DFT results

Experimentally, unstrained HfO2 (monoclinic, P21/c) has a band gap of 5.7 eV. When monoclinic HfO2 [No. 14] (+2% biaxial (010) strain at constant perpendicular cell length) is calculated with DD-PBE0, the calculated E_gap is 6.04 eV.